DFT results

orthorhombic Nd2Nb3Si4 in Pnma, no. 62 / DFT (r2SCAN) / mean energy of a set of vacancies: 2.62 eV
(201)-oriented orthorhombic TaNbO5 surface in Pnma, no. 62 / DFT (r2SCAN) / surface energy: 0.58 J/m²
tetragonal Sr2V5O9 in P4/mmm, no. 123 / DFT (r2SCAN) / largest atomic moment: 0.77 μB / magnetisation: 0.01 T / size of the spin polarisation at Fermi level: 29 %
Tl4Au6Se5 in P31m / r2SCANh / calculated least direct gap: 1.84 eV / calculated band gap with spin-orbit coupling: 1.58 eV / density: 9.01 g/cm³ / energy above competing phases: 49 meV/atom
K3Mn2O8 in R-3m / hybrid DFT (HSE06) / calculated least direct gap: 0.33 eV
trigonal Ti6N in P-31m, no. 162 / DFT (r2SCAN) / density: 4.65 g/cm³ / energy above competing phases: 22 meV/atom / cohesive energy: 5.30 eV/atom / states at Fermi level: 0.75 per eV per atom
CaZnGa6 in P4/mmm / DFT (r2SCAN) / elongation of the equilibrium shape: 1.23 / flatness of the equilibrium shape: 1 / share of the equilibrium shape on its main form of face: 37 % / mean surface energy of the equilibrium shape: 0.70 J/m² / formation energy of a 5 nm particle: -0.149 eV per atom / sphericity of the equilibrium shape: 0.95
alpha-Zr, spin-restricted / DFT (r2SCAN) / shear modulus: 41.1 GPa / Young's modulus: 108 GPa [experiment: Zr (P63/mmc): Young's modulus 92 GPa; Zr (hcp, P63/mmc): shear modulus 36.2 GPa (commercially pure (unalloyed reactor grade and grade 702))]